{"formula": "amorphous-phase GeSe2", "case": "one Kr atom", "xc": "transition-state theory on rev-vdW-DF2 on r2SCAN+rVV10 geometries", "remark": "not checked against measurements; a learned potential made the glass; uncertain by an order of magnitude or more; a real film may be far more permeable; in some cells one of the path's saddles is unconfirmed, so the barrier may be too low", "log10 of the permeability coefficient in mol/(m·s·Pa) at infinite dilution and 25 °C, median over 5 simulation cells": -29.8, "log10 of the permeability coefficient in mol/(m·s·Pa) at infinite dilution and 200 °C, median over 5 simulation cells": -24.0, "log10 of the permeability coefficient in mol/(m·s·Pa) at infinite dilution and 400 °C, median over 5 simulation cells": -21.0}
{"formula": "V_O near the interfaces of a HfO2/SiO2 bilayer on Si(110)", "case": "interface 2, first SiO2/HfO2 contact, site 0.3 Å inside a-SiO2, coordinated by 1 Hf + 1 Si", "xc": "r2SCAN meta-GGA", "remark": "one site in one model; one charge is only metastable; includes a wider rearrangement of the stack; not converged with the cell's size; the same calculation in HSE06 missed its lab check", "Fermi energy relative to the Si VBM at which charge states +2 and +1 are equally stable [eV]": 1.72, "Fermi energy relative to the Si VBM at which charge states +2 and 0 are equally stable [eV]": 0.91}
{"formula": "amorphous GaZnO_x (Ga/Zn = 2/1)", "case": "Ga atom (bonded to 4 O; 3.62 Å from the defect) at an O vacancy holding two H (charge +2; as one H on metal and a hydroxyl; the missing O was bonded to 2 Ga and 2 Zn; nearest metals Ga at 1.7 Å, Ga at 2.3 Å, Zn at 2.4 Å, Zn at 2.5 Å and Ga at 3.5 Å)", "xc": "LAK on r2SCAN geometries", "remark": "such values missed their lab check; a learned potential made the glass", "C_Q(⁷¹Ga) [MHz]": -14.1}
{"formula": "NH3-assisted hydrolysis of the Al–N bond in the AlN cluster model Al(OH)2(H2O)-NHAl(OH)2(H2O) in aqueous solution", "case": "1 M etchant, +3 explicit H2O, hydrolytic cleavage", "xc": "r2SCAN-D4/SMD//B3LYP-D4", "remark": "this method missed its lab check; the metal has fewer neighbors than in many solids, so may react far more easily than its film; the metal may hold too few waters; ωB97M-V's barriers on metals are below measured ones; forms with a further bridge, which can be much lower, were left out", "lg(k/s⁻¹) per bond from Eyring theory at 25 °C and c(etchant) = 1 mol/L": 5.3}
{"formula": "AlN(10-10) slab with a single H adsorbed on every top-layer N and a single NH2 on every top-layer Al", "case": "band of the torsion of NH2 bonded to Al (mixed with the wag of NH2 bonded to Al; one mode per cell) at the reacting site after the step N-H* + N-Hf(NH2)3* → (N)2Hf(NH2)2* + NH3 (earlier: HfCl4 binds at N-H and loses Cl as HCl, then NH3 replaces the grafted group's Cl with NH2, releasing HCl (three times)), computational cell 0.9 nm² in area", "xc": "r2SCAN+rVV10", "remark": "not checked against measurements; the product may have lower forms; less sure, as it couples to atoms that were held", "absolute IR intensity A per cell (E-field perpendicular to the surface) [km/mol]": 7.9}
{"formula": "argutite (germanium(IV) oxide)", "case": "interstitial H neighboring a Ga atom occupying a Ge lattice site, charge 0, atom: O with 2 Ge at 1.86 Å and 1 Ga at 1.94 Å, 1.9 Å from the defect", "xc": "r2SCAN ΔSCF", "remark": "such values missed their lab check", "O 1s BE shift vs. pristine crystal [eV]": -0.47, "initial-state component of the oxygen 1s XPS chemical shift, referenced to the defect-free host [eV]": -0.53, "core-hole screening component of the oxygen 1s XPS chemical shift vs. the defect-free crystal [eV]": 0.06}
{"formula": "Q³ α-cristobalite SiO2(101) surface (4.9 SiOH nm⁻²)", "case": "band of the bend of OH bonded to Si (mixed with the Si-O stretch of OH bonded to Si; motion of the slab's own bonds; the higher in wavenumber of 2 such; 2 modes per cell) at the reacting site before the step O-SiMe3* + SiCl4 → O-SiCl3* + SiMe3Cl (earlier: SiMe3(NMe2) binds at O-H and loses NMe2 as HNMe2), computational cell 1.6 nm² in area", "xc": "r2SCAN+rVV10", "remark": "not checked against measurements", "absolute IR intensity A per cell (E-field perpendicular to the surface) [km/mol]": 0.5}
{"formula": "clean Ru(0001)", "case": "band of the antisymmetric Ru-N stretch of N bonded to two C and two Ru (mixed with the skeletal bend at N bonded to two C and two Ru; one mode per cell) at the reacting site after the step NMe2* → MeN=CH2* + H* (earlier: NMe2 is adsorbed alone), computational cell 1.0 nm² in area", "xc": "DFT (PBEsol)", "remark": "not checked against measurements; the product may have lower forms", "absolute IR intensity A per cell (E-field perpendicular to the surface) [km/mol]": 0.0}
{"formula": "C on O's site with added H near the interface of amorphous HfO2 on amorphous InGa3Zn2O8", "case": "0.1 Å into the amorphous HfO2 from interface 1", "xc": "HISS", "remark": "one site in one model; one charge is only metastable; the glass itself may hold the carrier; the passivant doesn't stay bonded at the defect; includes a wider rearrangement of the stack; its depth differs with its charge; the same calculation in HSE06 missed its lab check", "thermodynamic charge-state transition energy (+3/+2) measured from the valence band top of amorphous InGa3Zn2O8 [eV]": 3.91}
{"formula": "a Ga dangling bond (backed by three N) with added Br near the interface of Si3N4 on the polar faces of GaN", "case": "0.6 Å into the GaN from interface 1, the Ga face, (0001), of GaN against Si3N4", "xc": "r2SCAN meta-GGA", "remark": "one site in one model; shallow levels aren't counted; a lower structure may be missing; the passivant also bonds to other atoms; the carrier is trapped on other atoms nearby", "equilibrium charge state with E_F = E_VBM of GaN [e]": 1, "q(E_F = E_CBM), GaN [e]": 0.00}
{"formula": "OsAl", "sg": "Pm-3m, #221", "case": "self-supporting film (orientation (110), thickness 0.21 nm), 1-atomic-layer slab, [001] transport direction, 300 K", "xc": "RPBE on rescaled r2SCAN geometries", "remark": "not checked against measurements; the relaxation wasn't fully converged", "ballistic Landauer conductance per unit width at μ − E_F = -0.2 eV [G₀/nm]": 4.77, "ballistic Landauer conductance per unit width at μ − E_F = -0.1 eV [G₀/nm]": 4.48, "ballistic Landauer conductance per unit width at μ − E_F = +0.1 eV [G₀/nm]": 3.44, "ballistic Landauer conductance per unit width at μ − E_F = +0.2 eV [G₀/nm]": 3.49}
{"formula": "Si27C18O45H54 model of porous organosilicate glass (SiCOH) with two methyls for every three silicon atoms", "case": "reaction Si-O + H2S → Si-SH + H-O of one molecule with one Si-O bond, product state for one representative 1.63 Å bond, attacked Si coordinated to 3 O and 1 C, leaving O coordinated to 2 Si at 143° to that bond", "xc": "r2SCAN+rVV10", "remark": "the glass is a bond-switching model", "partial charge of the attacked silicon from Bader analysis [e]": 3.02, "partial charge (Bader) on the leaving O [e]": -1.49, "net Bader charge on the reacting molecule's S [e]": -0.64, "partial charge (Bader) on the transferred H [e]": 0.66}
{"formula": "gas-phase ligand exchange WH2Cp2 + AlI3 → WHCp2I + AlHI2", "xc": "r2SCAN-D4//ωB97X-D3(BJ)", "remark": "not checked against measurements", "enthalpy change from reactants to products at 298 K [kJ/mol]": 58.9}
{"formula": "freestanding (001)-oriented monoclinic HfO2 (P21/c) thin film with a thickness of 6 cation layers", "case": "2×1 lateral cell (53 Å²), no adsorbates, 1 substitutional Ca at Hf sites and 1 V_O, dopants in the subsurface cation layer", "xc": "r2SCAN+rVV10", "remark": "this method missed its lab check; includes a lasting rearrangement of the host; includes a move of the O vacancy to the surface", "segregation energy of Ca from the film's middle, negative if favorable [eV per Ca]": -0.942}
{"formula": "initially bare (100) surface of ZrN after replacing 2.4 N per nm² with 3 F each", "case": "removal of one surface atom as ZrF(g), periodic surface cell, 0.84 nm² in area", "xc": "r2SCAN+rVV10", "remark": "not checked against measurements; an upper bound", "lowest-energy removal cost among the sites examined, any ligands taken off the surface [eV]": 8.13}
{"formula": "amorphous oxide with a metal composition of In:Ga:Zn = 1:2:1", "case": "O atom (neighbours Ga at 1.93 Å (which has 4 O), Ga at 1.97 Å (4 O), In at 2.34 Å (5 O), In at 2.36 Å (6 O); 3.12 Å from the defect) at an O vacancy holding one H (charge 0; as H on metal; the missing O was bonded to 1 In, 1 Ga and 1 Zn; nearest metals Zn at 1.7 Å, Ga at 2.0 Å, In at 2.6 Å, Ga at 3.1 Å and Ga at 3.3 Å)", "xc": "LAK on r2SCAN geometries", "remark": "a learned potential made the glass; it may ionize in a larger cell; this form is never the stable one in HSE06", "s-orbital spin population in the atom's PAW sphere [electrons]": 0.005, "on-site p spin magnetisation within the PAW radius [electrons]": 0.040}